Computed values

When Bi(0001) on C(111) (diamond structure) is calculated with r2SCAN+rVV10, the equilibrium interfacial distance d_0 is 3.16 angstrom.

We ran r2SCAN+rVV10 on Cu(111) on AlPO4(10−12) and found that its equilibrium interfacial distance d_0 is 1.81 angstrom.

We ran r2SCAN+rVV10 on Co(0001) on α-cristobalite-type SiO2(111) and found that its equilibrium interfacial distance d_0 is 2.54 angstrom.

We ran r2SCAN+rVV10 on Pt(111) on quartz-type SiO2(0001) and found that its equilibrium interfacial distance d_0 is 3.08 angstrom.

When Bi(0001) on NaF(001) is calculated with r2SCAN+rVV10, the equilibrium interfacial distance d_0 is 3.25 angstrom.

We ran r2SCAN+rVV10 on Ca(111) on quartz-type SiO2(0001) and found that its equilibrium interfacial distance d_0 is 3.87 angstrom.

We ran r2SCAN+rVV10 on monolayer GeSe contacted by W(111) (remark: the sheet didn't stay whole) and found that its monolayer–substrate separation is 1.116 angstrom and its sheet-induced vacuum level shift is 0.355 eV.

When monolayer BiOCl contacted by Bi(01-12) is calculated with r2SCAN+rVV10, the monolayer–substrate separation is 3.337 angstrom and the sheet-induced vacuum level shift is 0.252 eV.

When Bi(0001) on BaO-terminated BaTiO3(001) is calculated with r2SCAN+rVV10, the equilibrium interfacial distance d_0 is 3.26 angstrom.

When Re(0001) on AlPO4(10−12) is calculated with r2SCAN+rVV10, the equilibrium interfacial distance d_0 is 1.92 angstrom.

When Bi(0001) on KBr(001) (rock salt structure) is calculated with r2SCAN+rVV10, the equilibrium interfacial distance d_0 is 3.48 angstrom.

When Pb(001) on β-gallia-type Al2O3(100) is calculated with r2SCAN+rVV10, the equilibrium interfacial distance d_0 is 3.25 angstrom.

We ran r2SCAN+rVV10 on In(101) on Mg-terminated KMgF3(001) and found that its equilibrium interfacial distance d_0 is 3.01 angstrom.

We ran r2SCAN+rVV10 on monolayer WSSe (Se side down) contacted by Sb(01-12) and found that its monolayer–substrate separation is 3.505 angstrom.

We ran r2SCAN+rVV10 on monolayer GeS contacted by Ti(10-11) (remark: the sheet didn't stay whole) and found that its monolayer–substrate separation is 1.689 angstrom.

When Ca(111) on Zr-terminated ZrB2(0001) is calculated with r2SCAN+rVV10, the equilibrium interfacial distance d_0 is 3.05 angstrom.

When Sn(100) on MgF2(100) is calculated with r2SCAN+rVV10, the equilibrium interfacial distance d_0 is 3.01 angstrom.